We ran r2SCAN + T-matrix and Boltzmann transport on O on Si's site in diamond cubic Si (Fd-3m) (neutral, O relaxed off the site, like an interstitial beside a vacancy, 1e20 defects/cm³) (remark: this method missed its lab check) and found that its mean phonon-defect scattering rate (1 THz) is 0.90 ns⁻¹, its mean phonon-defect scattering rate (1.5 THz) is 9.6 ns⁻¹, its mean phonon-defect scattering rate (2 THz) is 180 ns⁻¹, its mean phonon-defect scattering rate (3 THz) is 59 ns⁻¹, its mean phonon-defect scattering rate (4 THz) is 120 ns⁻¹ and its mean phonon-defect scattering rate (6 THz) is 150 ns⁻¹.
When interstitial Mg in diamond-cubic Ge (Fd-3m) (charge +2, no free-carrier scattering, 1e20 defects/cm³) is calculated with r2SCAN + T-matrix and Boltzmann transport (remark: this method missed its lab check on dopants that give free carriers), the mean phonon-defect scattering rate (0.5 THz) is 0.0038 ns⁻¹, the mean phonon-defect scattering rate (1 THz) is 0.081 ns⁻¹, the mean phonon-defect scattering rate (1.5 THz) is 0.60 ns⁻¹, the mean phonon-defect scattering rate (2 THz) is 10 ns⁻¹, the mean phonon-defect scattering rate (3 THz) is 29 ns⁻¹ and the mean phonon-defect scattering rate (4 THz) is 53 ns⁻¹.
When arsenic in an interstitial position ($\mathrm{As_{i}}$) in AlN (charge state -1, free-carrier scattering neglected, defect concentration 1 × 10²⁰ cm⁻³) is calculated with r2SCAN + T-matrix and Boltzmann transport (remark: this method missed its lab check on dopants that give free carriers; the defect's scattering is probably a little low; rough, as an atom is too loosely held to be harmonic), the mean phonon-defect scattering rate (2 THz) is 340 ns⁻¹, the mean phonon-defect scattering rate (3 THz) is 130 ns⁻¹, the mean phonon-defect scattering rate (4 THz) is 250 ns⁻¹, the mean phonon-defect scattering rate (6 THz) is 200 ns⁻¹, the mean phonon-defect scattering rate (8 THz) is 190 ns⁻¹ and the mean phonon-defect scattering rate (12 THz) is 210 ns⁻¹.
We ran PBEsol (partly with r2SCAN force constants) + T-matrix and Boltzmann transport on Cr on Si's site in 3C-SiC (F-43m) (charge +2, no free-carrier scattering, 1e20 defects/cm³) (remark: the same calculation in r2SCAN missed its lab check on dopants that give free carriers; the defect's scattering is probably a little low; from a small supercell, whose images affect the defect strongly) and found that its mean phonon-defect scattering rate (2 THz) is 0.22 ns⁻¹, its mean phonon-defect scattering rate (3 THz) is 1.2 ns⁻¹, its mean phonon-defect scattering rate (4 THz) is 4.2 ns⁻¹, its mean phonon-defect scattering rate (6 THz) is 42 ns⁻¹, its mean phonon-defect scattering rate (8 THz) is 120 ns⁻¹ and its mean phonon-defect scattering rate (12 THz) is 110 ns⁻¹.
We ran HSE06 (partly with r2SCAN force constants) + T-matrix and Boltzmann transport on Au on Al's site in α-Al2O3 (R-3c) (charge +2, no free-carrier scattering, 1e20 defects/cm³) (remark: the same calculation in r2SCAN missed its lab check on dopants that give free carriers; the defect's scattering is probably a little low) and found that its mean phonon-defect scattering rate (2 THz) is 4.7 ns⁻¹, its mean phonon-defect scattering rate (3 THz) is 42 ns⁻¹, its mean phonon-defect scattering rate (4 THz) is 290 ns⁻¹, its mean phonon-defect scattering rate (6 THz) is 210 ns⁻¹, its mean phonon-defect scattering rate (8 THz) is 150 ns⁻¹ and its mean phonon-defect scattering rate (12 THz) is 160 ns⁻¹.
We ran PBEsol (partly with r2SCAN force constants) + T-matrix and Boltzmann transport on interstitial F in zinc-blende InP (F-43m) (charge -1, no free-carrier scattering, 1e20 defects/cm³) (remark: the same calculation in r2SCAN missed its lab check on dopants that give free carriers; the defect's scattering is probably a little low) and found that its mean phonon-defect scattering rate (0.5 THz) is 0.046 ns⁻¹, its mean phonon-defect scattering rate (1 THz) is 1.2 ns⁻¹, its mean phonon-defect scattering rate (1.5 THz) is 15 ns⁻¹, its mean phonon-defect scattering rate (2 THz) is 28 ns⁻¹ and its mean phonon-defect scattering rate (3 THz) is 22 ns⁻¹.
We ran r2SCAN + T-matrix and Boltzmann transport on boron-site tantalum (TaB) in cubic BP (charge state 0, 2 unpaired spins, defect concentration 1e20 cm⁻³) (remark: this method missed its lab check; leaves out scattering by the defect's spin or reorientation) and found that its mean phonon-defect scattering rate (1.5 THz) is 2.6 ns⁻¹, its mean phonon-defect scattering rate (2 THz) is 23 ns⁻¹, its mean phonon-defect scattering rate (3 THz) is 230 ns⁻¹, its mean phonon-defect scattering rate (4 THz) is 46 ns⁻¹, its mean phonon-defect scattering rate (6 THz) is 130 ns⁻¹ and its mean phonon-defect scattering rate (8 THz) is 190 ns⁻¹.
We ran r2SCAN + T-matrix and Boltzmann transport on V_O in monoclinic Ga$_{2}$O$_{3}$ (O site, CN = 4, q = +2, N$_{def}$ = 1e20 cm^-3, no phonon-carrier scattering) (remark: this method missed its lab check on dopants that give free carriers; the defect's scattering is probably a little low; a lower structure may have been missed; this charge state may not be the stable one) and found that its mean phonon-defect scattering rate (1.5 THz) is 3.4 ns⁻¹, its mean phonon-defect scattering rate (2 THz) is 13 ns⁻¹, its mean phonon-defect scattering rate (3 THz) is 79 ns⁻¹, its mean phonon-defect scattering rate (4 THz) is 85 ns⁻¹ and its mean phonon-defect scattering rate (6 THz) is 91 ns⁻¹.
We ran PBEsol (partly with r2SCAN force constants) + T-matrix and Boltzmann transport on zinc-site titanium (TiZn) in ZnO (charge state +2, free-carrier scattering neglected, defect concentration 1 × 10²⁰ cm⁻³) (remark: the same calculation in r2SCAN missed its lab check on dopants that give free carriers; the defect's scattering is probably a little low; the longest shear waves are probably too slow) and found that its mean phonon-defect scattering rate (0.5 THz) is 0.030 ns⁻¹ and its mean phonon-defect scattering rate (1 THz) is 0.32 ns⁻¹.
When germanium-site nickel (NiGe) in zinc-blende Ge$_{0.5}$Si$_{0.5}$ (ordered approximant, 1×10²⁶ neutral defects/m³) is calculated with PBEsol (partly with r2SCAN force constants) + T-matrix and Boltzmann transport (remark: the same calculation in r2SCAN missed its lab check; rough, as its electronic state depends on the k-points; the real, disordered material conducts heat much less well; the force constants are rough), the mean phonon-defect scattering rate (0.5 THz) is 0.68 ns⁻¹, the mean phonon-defect scattering rate (1 THz) is 37 ns⁻¹, the mean phonon-defect scattering rate (1.5 THz) is 270 ns⁻¹, the mean phonon-defect scattering rate (2 THz) is 66 ns⁻¹, the mean phonon-defect scattering rate (3 THz) is 100 ns⁻¹ and the mean phonon-defect scattering rate (4 THz) is 77 ns⁻¹.
We ran r2SCAN + T-matrix and Boltzmann transport on fluorine in an interstitial position ($\mathrm{F_{i}}$) in GaAs (charge state -1, free-carrier scattering neglected, defect concentration 1 × 10²⁰ cm⁻³) (remark: this method missed its lab check on dopants that give free carriers; the defect's scattering is probably a little low) and found that its mean phonon-defect scattering rate (0.5 THz) is 0.066 ns⁻¹, its mean phonon-defect scattering rate (1 THz) is 60 ns⁻¹, its mean phonon-defect scattering rate (1.5 THz) is 11 ns⁻¹, its mean phonon-defect scattering rate (2 THz) is 38 ns⁻¹, its mean phonon-defect scattering rate (3 THz) is 40 ns⁻¹ and its mean phonon-defect scattering rate (4 THz) is 11 ns⁻¹.
When interstitial O in wurtzite GaN (P63mc) (charge -2, no free-carrier scattering, 1e20 defects/cm³) is calculated with PBEsol (partly with r2SCAN force constants) + T-matrix and Boltzmann transport (remark: the same calculation in r2SCAN missed its lab check on dopants that give free carriers; the defect's scattering is probably a little low), the mean phonon-defect scattering rate (1 THz) is 0.29 ns⁻¹, the mean phonon-defect scattering rate (1.5 THz) is 1.6 ns⁻¹, the mean phonon-defect scattering rate (2 THz) is 5.9 ns⁻¹, the mean phonon-defect scattering rate (3 THz) is 64 ns⁻¹, the mean phonon-defect scattering rate (4 THz) is 87 ns⁻¹ and the mean phonon-defect scattering rate (6 THz) is 75 ns⁻¹.